First-principles data

## rhombohedral Bi2Se3, Mo dopant on a Bi site (Mo_Bi)
r2SCAN+rVV10 results
remark: the spin is unsure
local moment on the Mo atom (charge 0, in its PAW sphere): 2.47 μB